LAK on r2SCAN geometries gives an In atom (bonded to 6 O; 2.57 Å from the defect) at an O vacancy (charge +2; the missing O was bonded to 4 In; nearest metals In at 2.1 Å, In at 2.3 Å, In at 2.6 Å, In at 2.7 Å and In at 3.3 Å) in non-crystalline In2O3 (remark: such values missed their lab check, which had only other elements; a learned potential made the glass) a ¹¹⁵In nuclear quadrupole coupling constant (C_Q) of 279 MHz.
r2SCAN meta-GGA predicts that an In atom (bonded to 5 O at 2.05 to 2.41 Å) in non-crystalline In–Ga–Zn oxide with [In]:[Ga]:[Zn] = 3:1:1 (defect-free, melt-quenched sample 8) (remark: such values missed their lab check, which had only other elements; a learned potential made the glass) has a ¹¹⁵In nuclear quadrupole coupling constant (C_Q) of 128 MHz and a ηQ of 0.25.
HSE06 on r2SCAN geometries gives an In atom (bonded to 6 O at 2.13 to 2.32 Å) in amorphous In-Zn oxide (In:Zn = 1:1) (defect-free, quenched sample 6) (remark: such values missed their lab check, which had only other elements; a learned potential made the glass) a ¹¹⁵In nuclear quadrupole coupling constant (C_Q) of 226 MHz.
r2SCAN meta-GGA gives an In atom (bonded to 6 O; 3.40 Å from the defect) at an O vacancy with one H 4.2 Å away (charge -1; as H on metal; the missing O was bonded to 1 In and 2 Ga; the metals nearest to the vacant site are Zn at 1.7 Å, In at 1.8 Å, In at 2.3 Å, In at 2.4 Å and Ga at 3.5 Å) in non-crystalline In–Ga–Zn oxide with [In]:[Ga]:[Zn] = 4:1:1 (remark: such values missed their lab check, which had only other elements; a learned potential made the glass; metals trap two of the electrons, and in HSE06 such forms are almost never as stable as charge +1; the sign means little, as η is near 1) a ¹¹⁵In nuclear quadrupole coupling constant (C_Q) of 116 MHz and a ηQ of 0.99.
HSE06 on r2SCAN geometries predicts that an In atom (bonded to 5 O; to 6 O without the defect; 2.40 Å from the defect) at an O vacancy (charge 0; the missing O was bonded to 4 In; nearest metals In at 1.5 Å, In at 1.9 Å, In at 2.4 Å, In at 2.6 Å and In at 3.7 Å) in non-crystalline In–Ga–Zn oxide with [In]:[Ga]:[Zn] = 10:1:1 (remark: such values missed their lab check, which had only other elements; a learned potential made the glass; includes a lasting rearrangement of the glass) has a ¹¹⁵In nuclear quadrupole coupling constant (C_Q) of 154 MHz.
HSE06 on r2SCAN geometries gives an In atom (bonded to 5 O; 3.69 Å from the defect) at interstitial H (charge -1; as a hydroxyl; nearest metals In at 2.4 Å, In at 2.6 Å, Zn at 2.7 Å, Zn at 2.7 Å and In at 2.8 Å) in In-Zn-O in the amorphous phase (In:Zn at. ratio 2:1) (remark: such values missed their lab check, which had only other elements; a learned potential made the glass; it may ionize in a larger cell; metals trap two of the electrons, and in HSE06 such forms are almost never as stable as charge +1) a ¹¹⁵In nuclear quadrupole coupling constant (C_Q) of -162 MHz.
HSE06 on r2SCAN geometries gives an In atom (bonded to 6 O; 3.92 Å from the defect) at an O vacancy (charge 0; the missing O was bonded to 2 In and 2 Ga; nearest metals In at 1.9 Å, Ga at 2.1 Å, Ga at 2.2 Å, In at 2.4 Å and Zn at 2.9 Å) in non-crystalline In–Ga–Zn oxide with [In]:[Ga]:[Zn] = 2:1:2 (remark: such values missed their lab check, which had only other elements; a learned potential made the glass; it may ionize in a larger cell) a ¹¹⁵In nuclear quadrupole coupling constant (C_Q) of 116 MHz.
r2SCAN meta-GGA gives an In atom (bonded to 6 O; 2.68 Å from the defect) at interstitial H (charge -1; as a hydroxyl; nearest metals Ga at 2.3 Å, Zn at 2.6 Å, In at 2.7 Å, Ga at 2.7 Å and Ga at 3.0 Å) in non-crystalline In–Ga–Zn oxide with [In]:[Ga]:[Zn] = 3:2:1 (remark: such values missed their lab check, which had only other elements; a learned potential made the glass; it may ionize in a larger cell; metals trap two of the electrons, and in HSE06 such forms are almost never as stable as charge +1) a ¹¹⁵In nuclear quadrupole coupling constant (C_Q) of 154 MHz and a ηQ of 0.85.
HSE06 on r2SCAN geometries gives an In atom (bonded to 5 O; 3.63 Å from the defect) at interstitial H (charge -1; as H on metal; nearest metals In at 1.8 Å, In at 2.0 Å, Ga at 2.7 Å, In at 3.5 Å and In at 3.6 Å) in In-Ga-O in the amorphous phase (In:Ga at. ratio 2:1) (remark: such values missed their lab check, which had only other elements; a learned potential made the glass; usually not the lowest form at this charge; includes a lasting rearrangement of the glass; the sign means little, as η is near 1) a ¹¹⁵In nuclear quadrupole coupling constant (C_Q) of 281 MHz.
r2SCAN meta-GGA predicts that an In atom (bonded to 6 O; 3.40 Å from the defect) at interstitial H (charge -1; as a hydroxyl; nearest metals Ga at 2.4 Å, In at 2.8 Å, Ga at 2.9 Å, Ga at 3.1 Å and Ga at 3.4 Å) in In-Ga-O in the amorphous phase (In:Ga at. ratio 1:2) (remark: such values missed their lab check, which had only other elements; a learned potential made the glass; metals trap two of the electrons, and in HSE06 such forms are almost never as stable as charge +1) has a ¹¹⁵In nuclear quadrupole coupling constant (C_Q) of 323 MHz and a ηQ of 0.52.
r2SCAN meta-GGA predicts that an In atom (bonded to 5 O; to 6 O without the defect; 2.71 Å from the defect) at an O vacancy with one H 3.7 Å away (charge -1; as H on metal; the missing O was bonded to 3 In; the metals nearest to the vacant site are In at 1.9 Å, In at 2.0 Å, In at 2.4 Å, In at 2.7 Å and Zn at 4.0 Å) in In-Zn-O in the amorphous phase (In:Zn at. ratio 5:1) (remark: such values missed their lab check, which had only other elements; a learned potential made the glass; the structure isn't a minimum in HSE06; it may ionize in a larger cell; metals trap two of the electrons, and in HSE06 such forms are almost never as stable as charge +1) has a ¹¹⁵In nuclear quadrupole coupling constant (C_Q) of 233 MHz and a ηQ of 0.48.
r2SCAN meta-GGA predicts that an In atom (bonded to 6 O at 2.08 to 2.35 Å) in non-crystalline In–Ga–Zn oxide with [In]:[Ga]:[Zn] = 2:1:3 (defect-free, melt-quenched sample 4) (remark: such values missed their lab check, which had only other elements; a learned potential made the glass) has a ¹¹⁵In nuclear quadrupole coupling constant (C_Q) of 278 MHz and a ηQ of 0.32.